Simulation summary

compound	symmetry	theory	result
V-Pd-Au compound VPd3Au2	C2/m, no. 12	r2SCAN	mean Bader charge on vanadium atoms 1.13 e; mean Bader charge on palladium atoms -0.22 e; mean Bader charge on gold atoms -0.24 e
zinc hafnium nitride ZnHfN2	I-42d, no. 122	r2SCAN	per-atom electron population of the occupied Zn(3d) states 9.9; occupied Zn 3d band centre relative to the VBM -5.18 eV; per-atom electron population of the occupied Hf(5d) states 2.1; occupied Hf 5d band centre relative to the VBM -2.36 eV; per-atom electron population of the occupied N(2p) states 4.4; occupied N 2p band centre relative to the VBM -1.94 eV
MnBa2PoO6	Fm-3m, no. 225	r²SCAN+U shifted to the HSE06 gap	direct optical absorption coefficient α at λ = 589 nm 36 per μm; maximum theoretical PV efficiency for a 0.5-micrometer-thick absorber (direct absorption only) 32.2 %
FePt8Cu2	C2/m	HSE06	calculated band gap 0.00 eV
Zr6As2S	C2/m, no. 12	r2SCAN	plasma frequency 2.55 eV; Fermi-surface rms average of vF 2.55 ×10⁵ m/s; interconnect figure of merit ρλ 21.4 ×10⁻¹⁶ Ω m²; min. plasma freq. 2.07 eV; largest intraband plasma frequency 2.77 eV; ρλ along the most favorable axis 17.9 ×10⁻¹⁶ Ω m²
AuAsTeO6	P-31c	r2SCAN	ε2^inter(3 eV) 0.68; ε2^inter(5 eV) 1.5
Y-Au-Zn-In compound Y2Au4Zn3In	P-4m2, no. 115	r2SCAN	ε2^inter(0.5 eV) 106; ε2^inter(0.75 eV) 54; ε2^inter(1 eV) 26; ε2^inter(1.25 eV) 22; ε2^inter(1.5 eV) 17; ε2^inter(2 eV) 6.9
Sc-Hf-Pd compound ScHfPd4	C2/m, no. 12	r2SCAN	ε2^inter(3 eV) 11; ε2^inter(5 eV) 12
cobalt nickel gallium nitride Co2NiGaN	P4/mmm, no. 123	r2SCAN	slope of ln(magnetic moment) vs. ln(volume) 1.29; bulk modulus 218 GPa
Sc3CuSe	C2/m	r2SCAN	density of states at the Fermi level 0.50 per eV per atom
lanthanum iron gallium carbide La2Fe2Ga2C	C2/m, no. 12	r2SCAN	mean Bader charge on lanthanum atoms 1.51 e; mean Bader charge on iron atoms 0.02 e; mean Bader charge on gallium atoms -0.79 e; mean Bader charge on carbon atoms -1.48 e
NbOTe4Cl4	P-1	r²SCAN+rVV10	electron effective mass for density of states calculations 1.3 m0; effective conduction band density of states (300 K) 3.8e+19 cm^-3; E_CB2 − E_CB1 0.02 eV; hole effective mass 4.8 m0; DOS effective mass m*_DOS (holes) 5.9 m0; effective valence band density of states (300 K) 3.6e+20 cm^-3